Compound & System & Method & Remark & Result \\
\hline
freestanding GaN thin film with (0001) orientation and 7 cation layers derived from the wurtzite structure (P63mc) & 2×2 surface unit cell (35 Å²) with 3 each of OH⁻ and H⁺ adsorbed on the positive and negative sides, respectively & r2SCAN+rVV10 & not checked against measurements & (d_1,2 − d$_{bulk}$)/d$_{bulk}$ for cation planes numbered from the +P face 8.3 %; (d_2,3 − d$_{bulk}$)/d$_{bulk}$ for cation planes numbered from the +P face -0.3 %; (d_3,4 − d$_{bulk}$)/d$_{bulk}$ for cation planes numbered from the +P face -0.1 %; (d_4,5 − d$_{bulk}$)/d$_{bulk}$ for cation planes numbered from the +P face -0.1 %; (d_5,6 − d$_{bulk}$)/d$_{bulk}$ for cation planes numbered from the +P face -0.1 %; (d_6,7 − d$_{bulk}$)/d$_{bulk}$ for cation planes numbered from the +P face 0.2 % \\
oxygen vacancy (V_O) in amorphous indium hafnium oxide with In:Hf = 5:1 & Fermi energy at E$_{C}$, chemical potential set by ½O$_{2}$ & r2SCAN meta-GGA & a learned potential made the glass; not checked against measurements & site-to-site standard deviation of the formation energy in charge state +2 0.56 eV \\
the gas-phase oxidative addition IrCl(CO)2 + HCl → IrHCl2(CO)2 & - & ωB97M-V//ωB97X-D3(BJ) & this method missed its lab check on transition metals' reaction enthalpies & ΔG of reaction at 200 °C and 1 bar -29.7 kJ/mol; ΔG of reaction at 300 °C and 1 bar -15.0 kJ/mol; ΔG of reaction at 400 °C and 1 bar -0.5 kJ/mol \\
second transition state in the aqueous cleavage of the Si-O bond of Si(CH3)2-O in the ring Si(CH3)2O(SiH2O)3 (a cluster model of a low-k organosilicate) by HF & 3 further explicit waters, etchant at 1 mol/L, associative path; at this point: Si-O breaks and 2 H transfers & B3LYP-D4/C-PCM & - & Si–O distance to the leaving group 1.928 Å; magnitude of the imaginary wavenumber 468 cm⁻¹ \\